First-principles data

r2SCAN+rVV10 gives Sn(NMe2)4 adsorbed on bare bixbyite Y2O3(111) (coverage 0.52 per nm², intact) a net Bader charge on the adsorbate of -0.18 e and a vacuum level shift on adsorption of -0.11 eV. r2SCAN + T-matrix and Boltzmann transport gives Te$_{\mathrm{Ge}}$ in diamond-cubic germanium (neutral, defect concentration 1 × 10²⁰ cm⁻³) (remark: this method missed its lab check; sensitive to a small gap between the defect's levels) a mean phonon-defect scattering rate from the force-constant change alone (0.5 THz) of 0.069 ns⁻¹, a mean phonon-defect scattering rate from the force-constant change alone (1 THz) of 1.2 ns⁻¹, a mean phonon-defect scattering rate from the force-constant change alone (1.5 THz) of 9.4 ns⁻¹, a mean phonon-defect scattering rate from the force-constant change alone (2 THz) of 45 ns⁻¹, a mean phonon-defect scattering rate from the force-constant change alone (3 THz) of 26 ns⁻¹ and a mean phonon-defect scattering rate from the force-constant change alone (4 THz) of 11 ns⁻¹. r²SCAN gives an additional C atom in a-W$_{36}$Si$_{14}$N$_{50}$ (one cell, highest-energy saddle of the lowest-barrier percolating path, nearby atoms: N 1.96 Å, W 1.97 Å, W 2.09 Å, W 2.13 Å, ZPE omitted) (remark: not checked against measurements; a cell of the glass isn't fully settled; the settled glass's own saddles weren't calculated, which makes the barrier unsure; a most stable site has a host atom moved to another place, and a lower one may have been missed; for H in metallic glasses such barriers are mostly above the measured ones; a learned potential made the glass) an activation energy of diffusion of 3.96 eV. ωB97M-V/C-PCM//B3LYP-D4 predicts that NH$_{3}$-assisted hydrolysis of the Si–C bond in Si(OH)F$_{2}$-CH$_{3}$ (a low-k organosilicate cluster model) in aqueous solution (with 3 extra explicit water molecules and 1 M etchant, via an associative route) (remark: this method missed its lab check; the change with temperature is unreliable) has a log10 of the Eyring rate per bond in s⁻¹ (80 °C, 1 mol/L of etchant) of -11.6. HSE06 on r2SCAN geometries gives an O atom (bonded to 3 Ga at 1.83 to 1.95 Å) in amorphous Ga2O3 (defect-free, quenched sample 6) (remark: such values missed their lab check; a learned potential made the glass) a quadrupole coupling C_Q of ¹⁷O of 5.13 MHz. RPBE ΔSCF on r2SCAN+rVV10 geometries predicts that an O atom (bonded to W, and to Ti of the surface) of intact adsorbed WOCl4 on pristine TiN(100) (surface coverage 0.86 nm⁻²) (remark: not checked against measurements) has a core-level O 1s binding-energy shift (relative to O bonded to W in gaseous WOCl4, after adding the adsorbate-free surface's work function) of -5.87 eV. DD-PBE0 on HSE06 geometries predicts that Os$_{\mathrm{Hf}}$ in monoclinic hafnium oxide (charge +3, spin 1/2, about C1 symmetry, nucleus: O with 1 Os at 1.84 Å and 2 Hf at 2.31 Å, 1.84 Å from the atom with the most spin) has an isotropic ¹⁷O hyperfine coupling a of -7.82 MHz, an axial ¹⁷O hyperfine coupling b (A∥ = a + 2b) of -18.7 MHz, a quadrupole coupling eQVzz/h of ¹⁷O of -5.85 MHz and a net spin on the atom (in its Voronoi cell) of 0.105 electrons. HSE06 predicts that P$_{\mathrm{O}}$ in Aurivillius-phase strontium bismuth tantalate in #36 (lattice site of multiplicity 8 and Wyckoff letter b, bonded to 1 Ta, bond lengths averaging 1.89 Å) has a distance from the P atom to its nearest neighbour, O (charge +7) of 1.53 Å, a displacement of the P atom from the lattice site (charge +7) of 1.63 Å, a distance from the P atom to its nearest neighbour, Ta (charge -1) of 2.42 Å and a displacement of the P atom from the lattice site (charge -1) of 0.69 Å.